Computed values

[DFT-r2SCAN] Pd5Au3 in C222 (remark: the magnetic order is undecided): largest atomic moment = 0.14 μB, magnetisation = 0.04 T, size of the spin polarisation at Fermi level = 34 %, lead of parallel spins over the best other order = 0.0 meV per magnetic atom
[r²SCAN+U] SrBi3Fe3TiO12 in R3: largest atomic moment = 3.95 μB, magnetisation = 0.00 T, lead of parallel spins over the best other order = -147 meV per magnetic atom